First-principles data

rev-vdW-DF2 predicts that Al(CH3CH(CH2)CH3)2(CH3) adsorbed on Al-terminated γ-TiAl(110) has a ZPE change on adsorption of 0.01 eV, a net atoms-in-molecules (AIM) charge of the adsorbate of -0.80 e, a ΔΦ_ads at an area of 1.83 nm² per adsorbate of -0.19 eV and a highest harmonic wavenumber of the adsorbate of 3026 cm-1.
BEEF-vdW on rev-vdW-DF2 geometries gives an ordered monolayer of the thiol C7H8S (R-SH → RS* + ½ H2, R = benzyl) on bare Au(111) substrate (4.58 × 10¹⁴ molecules/cm², 2 per cell) (remark: this kind of calculation missed its lab check; without the metal adatoms that real thiolates bind; such changes were mostly too negative; without the herringbone reconstruction) a work function change upon coating of -1.24 eV.
DFT-r2SCAN gives the (001) hafnium oxide surface in P2_1/c (baddeleyite structure, axes a < b < c, β = 100°, 15.6 Å slab, relaxed in the 1×1 cell, cut between atomic planes 0.21 Å apart, with O outermost on both sides) (remark: may be a surface state) an energy to raise an electron from the highest filled state to the vacuum level of 7.35 eV.
harmonic transition-state theory on rev-vdW-DF2 gives the reaction Ru(tmm)(CO)2* → Ru(CO)2* + tmm* on Ru(10-11) (tmm: trimethylenemethane) (remark: this method missed its lab check on barriers) a lg(k_fwd/s⁻¹) at 200 °C of 6.2, a lg(k_fwd/s⁻¹) at 300 °C of 7.6, a lg(k_fwd/s⁻¹) at 400 °C of 8.7 and a log10 of the site-normalized backward rate constant in s⁻¹ at unit coverages, 300 °C of 3.6.
r2SCAN on r2SCAN+rVV10 geometries predicts that a surface N atom (bonded to 2 Si, and to Al of the adsorbate; 0.4 Å below the adsorbate-free surface's top heavy atom; one of 3 alike) beside reacted AlCl3 (split into Al (on N) and 3 × Cl (on Si)) on bare β-Si3N4 (0001) surface (θ = 0.67 nm⁻²) (remark: the surface is metastable, as it has a lower form; other products may be lower) has a Bader charge on N in the ground state of -2.29 e and a Q_Bader of N (final state, incl. core-hole charge) of -1.71 e.
transition-state theory on r2SCAN+rVV10 gives MoCl5 adsorbed on a full inhibitor layer of pyridine (bound by pyridine → C5H4N* + ½ H2; 4.6 per nm²), less one molecule per cell, on bare Mo(110) (1.54 nm² cell, gas at 10 Pa) (remark: not checked against measurements; the adsorbed precursor is ionized, so this holds only at about one per cell; with estimated vibrations) a log10 of the equilibrium site occupancy (fraction of sites) by the intact molecule at 400 °C, neglecting reactions of 0.0.
ωB97X-D3(BJ) predicts that gaseous Se(CF3)2 (name: bis(trifluoromethyl)selenium) has a zero-point vibrational energy of 0.794 eV.
HSE06 on r2SCAN geometries gives an O vacancy (charge +1; the missing O was bonded to 3 Ga; nearest metals Ga at 2.0 Å, Ga at 2.1 Å, Ga at 2.4 Å, Ga at 2.8 Å and Ga at 3.3 Å) in In-Ga-O in the amorphous phase (In:Ga at. ratio 1:2) (remark: not checked against measurements; a learned potential made the glass; this form is never the stable one in HSE06) an overall ESR hyperfine broadening from In, Ga and H nuclei (standard deviation σ) of 70.5 mT, a residual In, Ga and H hyperfine-induced ESR width without the dominant nucleus (SD of the full spectrum about its centre) of 35.5 mT and an effective fraction of the ~180-atom cell over which the spin is delocalised (participation ratio) of 0.041.
r2SCAN ΔSCF on r2SCAN+rVV10 geometries gives a surface N atom (bonded to 4 Ga; 2.5 Å below the surface's top heavy atom; one of 6 alike) of GaN(10-10), with one F on each top Ga and one H on each top N (remark: its lab check passed, but had no case like this) a N 1s BE (vs. E_vac, one-point calibration to experiment) of 403.87 eV, a N 1s core-level shift with respect to the substrate line of 0.15 eV, an initial-state contribution to the substrate-referenced nitrogen 1s binding-energy shift of -0.08 eV and a screening component of the substrate-referenced nitrogen 1s binding-energy shift of 0.23 eV.
a collision-limit estimate on ωB97M(2)//PBE0-D3(BJ) predicts that the gas-phase reaction La(SiH3)3 → La(SiH3)2 + SiH3 (remark: not checked against measurements) has a log₁₀ of the upper-bound high-pressure-limit rate coefficient in s⁻¹ at 200 °C of -7.6, a log₁₀ of the upper-bound high-pressure-limit rate coefficient in s⁻¹ at 300 °C of -3.3 and a log₁₀ of the upper-bound high-pressure-limit rate coefficient in s⁻¹ at 400 °C of -0.3.
rev-vdW-DF2//r2SCAN+rVV10 gives the reaction Co(C5H5)(CO)* → Co(C5H5)* + CO* (further dissociation; following CoCp(CO)2 → Co(C5H5)(CO)* + CO*; the grafted Co is bonded to three Ir of the surface) on adsorbate-free Ir(111) (1.02 nm² surface cell) (remark: not checked against measurements; a structure isn't fully relaxed; other bonds change too; the saddle may be that of another motion) an activation energy relative to the initial point of the path of 0.06 eV and an overall energy barrier (largest rise from any state to a later one) of 0.06 eV.
r2SCAN+rVV10 predicts that one HF molecule in non-crystalline SiCN hydrogenated to 21 at.% H (cell formula Si46N32C26H28) (most stable site in a single supercell, center 2.01 Å from the nearest unperturbed host atom, shortest guest–host distance d(H–N) = 1.62 Å, static) (remark: the glass is a bond-switching model; for the intact gas, which may also react with the glass) has an atoms-in-molecules (AIM) net molecular charge of -0.10 e, a separation of the bonded atoms in the molecule of 1.000 Å, a greatest distance moved by any atom of the glass of 0.29 Å and an energy cost of deforming the glass of 0.13 eV.